DFT results

tetragonal PbSnSeTe (P4/mmm), -1% equibiaxial strain in (001) by PBEsol → strain energy E$_{s}$ 2.951 meV/atom, direction-averaged in-plane stress σ$_{ip}$ (positive for tension) -1.489 GPa
trigonal NbMoN$_{2}$ (P$\bar{3}$m1) by PET-OMat-S (machine-learned potential) → shear modulus (VRH average) 192.5 GPa, E$_{VRH}$ 481.0 GPa, c$_{11}$ 492.2 GPa, c$_{12}$ 201.6 GPa, c$_{13}$ 203.6 GPa, c$_{33}$ 713.6 GPa